Within r²SCAN+rVV10 with HSE06 band edges, α-Ta(110)/rhombohedral Ga7Te10(01-12) (remark: this method failed a lab check: a barrier's change between two metals on one substrate) is found to have a Schottky barrier height for electrons of 0.94 eV and a Schottky barrier height for holes of 0.55 eV.
Within r²SCAN+rVV10 with HSE06 band edges, L12 ScRh3(110)/tetragonal ZnGeAs2(110) (remark: this method failed a lab check: a barrier's change between two metals on one substrate) is found to have a Schottky barrier height for electrons of 0.73 eV and a Schottky barrier height for holes of 0.29 eV.
a HfSi2/Si(001) stack, with interfacial Ti was studied in r²SCAN with HSE06 band edges (remark: this method failed its lab check), where its Schottky barrier height for electrons equals 0.33 eV and its Schottky barrier height for holes equals 0.79 eV.
Within r²SCAN+rVV10 with HSE06 band edges, B2 HoRh(110)/orthorhombic InVO4(001) (remark: this method failed a lab check: a barrier's change between two metals on one substrate; 4f levels left out) is found to have a Schottky barrier height for electrons of 0.47 eV and a Schottky barrier height for holes of 4.18 eV.
a VSi2/Si(110) stack, with interfacial Ge was studied in r²SCAN with HSE06 band edges (remark: this method failed its lab check), where its Schottky barrier height for electrons equals 0.65 eV and its Schottky barrier height for holes equals 0.47 eV.
Fm-3m LaSe(100) on P-421m BaSe3(100) was studied in r²SCAN+rVV10 with HSE06 band edges (remark: this method failed a lab check: a barrier's change between two metals on one substrate), where its Schottky barrier height for electrons equals 1.16 eV and its Schottky barrier height for holes equals 0.70 eV.
a W5Si3/Si(111) stack, with interfacial Zr was studied in r²SCAN with HSE06 band edges (remark: this method failed its lab check), where its Schottky barrier height for electrons equals 0.43 eV and its Schottky barrier height for holes equals 0.69 eV.
Within r²SCAN+rVV10 with HSE06 band edges, a Pd(111) coating on HfO2(−111) (baddeleyite type) is found to have a Schottky barrier height for electrons of 2.63 eV.
Within r²SCAN+rVV10 with HSE06 band edges, Fm-3m NiSi2(110) on P2/c InNbO4(110) (remark: this method failed a lab check: a barrier's change between two metals on one substrate) is found to have a Schottky barrier height for electrons of 1.52 eV and a Schottky barrier height for holes of 3.35 eV.
a RhSi/BAs(110) stack was studied in r²SCAN with HSE06 band edges (remark: this method failed a lab check: a barrier's change between two contacts on one III–V crystal; this method failed a lab check: a barrier's change between two nitrides or other such compounds on Si or Ge), where its Schottky barrier height for electrons equals 1.57 eV and its Schottky barrier height for holes equals 0.19 eV.
cubic ScPt3(111)/hexagonal BN(0001) was studied in r²SCAN+rVV10 with HSE06 band edges (remark: this method failed a lab check: a barrier's change between two metals on one substrate), where its Schottky barrier height for electrons equals 2.65 eV and its Schottky barrier height for holes equals 2.86 eV.
Within r²SCAN+rVV10 with HSE06 band edges, an Ag(111) coating on SiO2(0001) (quartz type) is found to have a Schottky barrier height for electrons of 2.24 eV. Experimentally, Ag on SiO2 (amorphous) has a Schottky barrier for electrons of 4.07 eV (film, SiO2 electron affinity taken as 0.9 eV, C-V).
an Au(111) coating on valentinite-structured Sb2O3(100) was studied in r²SCAN+rVV10 with HSE06 band edges, where its Schottky barrier height for electrons equals 1.33 eV.
Fm-3m Rh(100) on P-3m1 HfSe2(0001) was studied in r²SCAN+rVV10 with HSE06 band edges (remark: this method failed a lab check: a barrier's change between two metals on one substrate), where its Schottky barrier height for electrons equals 0.20 eV and its Schottky barrier height for holes equals 0.80 eV.
a TaS2 contact to monolayer phosphorene was studied in r²SCAN+rVV10 with HSE06 band edges (remark: this method failed a lab check: a barrier's change between two contacts, against spectra), where its Schottky barrier height for electrons equals 1.357 eV and its Schottky barrier height for holes equals 0.16 eV.
Within r²SCAN with HSE06 band edges, an Ir2P/3C-SiC(001) stack (remark: this method failed its lab check) is found to have a Schottky barrier height for electrons of 0.90 eV and a Schottky barrier height for holes of 1.32 eV.